Calculated properties

- TaV2W2 in R-3m, #166: r2SCAN volume 15.3 Å³/atom
- Sc3Co2Ag in P4/mmm: r²SCAN with spin–orbit coupling orbital moments (spins along c, Co) 0.041 μB, orbital moments (spins along a, Co) 0.044 μB
- i-MAX Zr2Cr4Al3C3: r2SCAN energy of formation -0.45 eV/atom
- Tl4Sn5S12 in P-1, #2: r²SCAN+rVV10 nearest neighbours (Sn–S) 2.38 Å, nearest neighbours (Tl–S) 3.00 Å